| compound | space group | case | measured | functional | remark | result |
|---|---|---|---|---|---|---|
| ordered NbAs₀.₅P₀.₅ (010) surface | #44 | 8.6 Å thick film | - | DFT (PBE) | - | computed band gap 0.00 eV |
| Cd₃TeSe₂ | #36 | - | - | GLLB-SC | - | hole mass (harmonic mean over directions) 0.247 m_e |
| LiInW₂O₆ | #225 | - | - | RPBE | doubtful: it includes the strain energy of another functional's geometry | energy of formation -1.61 eV per atom |
| TaSiC₂ | #156 | In substituting for Ta (In(Ta)) (site 1 of 4), substitution level 1/12 | - | MACE-MPA-0 (machine-learned potential) | - | substitution energy 1.74 eV |
| GaCl₂ (001) surface | #52 | 9.5 Å thick film | - | HSE06@PBE | - | computed band gap 4.86 eV |
| RuNiSi | #6 | neutral Ni-site vacancy (V(Ni)) (site 3 of 4), 24-atom simulation cell | - | DFT (PBEsol) | - | mean outward shift of the defect site's first shell of neighbours 0.001 Å; largest shift of a host atom 0.212 Å |
| Mg₂CdZn₃O₆ | #156 | neutral Zn-on-Cd antisite defect (Zn(Cd)), 48-atom simulation cell | - | HSE06 hybrid DFT | - | computed widest gap near the Fermi level 3.130 eV; computed gap between filled and empty levels 3.130 eV |
| FeTeS (010) surface | #31 | 14.6 Å thick film | - | DFT (PBE) | doubtful | work function 4.97 eV |
| hexagonal LiI (101̄0) surface | - | 7.9 Å thick film | - | PBE+D3(BJ) | - | surface energy 0.24 J/m² |
| hexagonal La₂O₃ | #164 | neutral O-site vacancy (V(O)) (4-fold site), 30-atom simulation cell | - | DFT (PBEsol) | - | mean outward shift of the defect site's first shell of neighbours 0.071 Å; largest shift of a host atom 0.120 Å |
| Al₂BAs₃ | #156 | Si substituting for B (Si(B)) (site 2 of 2), substitution level 1/6 | - | DFT (PBE) | doubtful: it includes the strain energy of another functional's geometry | substitution energy -0.93 eV |
| HgCr₂S₄ | #141 | Cu substituting for Hg (Cu(Hg)), substitution level 1/4 | - | DFT (PBEsol) | - | net spin moment of the cell 22.96 μB; largest spin moment on one atom 2.596 μB |
| BP | - | two-dimensional crystal | - | DFT (PBE) | - | mean distance to the nearest neighbour 1.857 Å; height between the outermost atoms 0.000 Å; mean distance from P to its 3 nearest neighbours 1.857 Å |
| MnP-type NiSi (100) surface | - | 5.1 Å thick film | NiSi (Pnma): work function = 4.82 eV | DFT (PBEsol) | - | work function 4.97 eV |
| cristobalite-type BAsO₄ | #82 | neutral As-site vacancy (V(As)), 30-atom simulation cell | - | PBEsol+D3(BJ) | - | net spin moment of the cell 1 μB; largest spin moment on one atom 0.229 μB |
| TaNbN2 | Pmm2 | - | - | LAK | doubtful: it includes the strain energy of another functional's geometry | energy of formation -1.25 eV per atom |
| ordered Hg₀.₅Zn₀.₅S (112̄0) surface | #156 | 6.0 Å thick film | - | rev-vdW-DF2 | - | electron affinity 4.46 eV |
| ordered Hf₀.₇₅Ti₀.₂₅N | #221 | neutral N-site vacancy (V(N)) (next to 4 Hf and 2 Ti), 32-atom simulation cell | - | r2SCAN meta-GGA | - | mean outward shift of the defect site's first shell of neighbours -0.006 Å; largest shift of a host atom 0.025 Å |
| TiW6 | Fmmm | - | - | r2SCAN meta-GGA | - | computed band gap 0.00 eV |
| HfTa2C3 | P-3m1 | (10-10) surface, 11.0 Å film | - | revPBE | doubtful: it includes the strain energy of another functional's geometry | surface energy 3.70 J/m² |
| ordered Sn₀.₅Si₀.₅O₂ (100) surface | #31 | 7.4 Å thick film | - | HSE06@PBE | - | electron affinity 5.61 eV |
| MgZrRuGa | #216 | - | - | PET-OMAD-S (machine-learned potential) | - | bulk modulus 125 GPa |
| GaAs | - | (110) slab, thickness ≈ 8 Å, N substituted for the outermost As | - | revPBE | - | electron affinity 4.65 eV |
| TiFe | Pm-3m | (110) surface, 8.2 Å film | - | WC | doubtful: it includes the strain energy of another functional's geometry | surface energy 2.82 J/m² |
| MoSeTe | R3m | sheet, 2 layers | - | PBE+D3(BJ) | - | mean distance to the nearest neighbour 2.599 Å; height between the outermost atoms 10.13 Å; mean spacing of the layers 6.638 Å |
| Ag2CoSn | P4/nmm | (100) surface, 6.1 Å film | - | optB88-vdW | doubtful: it includes the strain energy of another functional's geometry | surface energy 1.17 J/m² |
| ordered Na₀.₅Li₀.₅NbO₃ | #146 | - | - | DFT (PBE) | - | density 4.191 g/cm³; mean distance to the nearest neighbour 1.971 Å; mean distance from Li to its 6 nearest neighbours 2.285 Å; mean distance from Na to its 6 nearest neighbours 2.392 Å |
| ordered Ta₀.₅Nb₀.₅W | #10 | - | - | AM05 | - | density of states within about 0.4 eV of the Fermi level 0.681 states/eV per atom |
| ordered Mg₀.₅Zn₀.₅O | #156 | Cu substituting for Zn (Cu(Zn)) (site 3 of 4), substitution level 1/12 | - | r2SCAN meta-GGA | - | net spin moment of the cell 1 μB; largest spin moment on one atom 0.617 μB |
| ordered W₀.₅Mo₀.₅O₃ | #38 | two-dimensional crystal, 2-layer stack | - | r2SCAN meta-GGA | doubtful | ionization potential 8.04 eV |
| Mo4SeS3Te4 | - | sheet | - | PBE+SOC | doubtful | electron affinity 3.45 eV |
| TiTaAl₆ | #123 | neutral N interstitial (Nᵢ), 32-atom simulation cell, with respect to the elemental phases | - | LAK | doubtful: it includes the strain energy of another functional's geometry | defect formation energy 0.06 eV |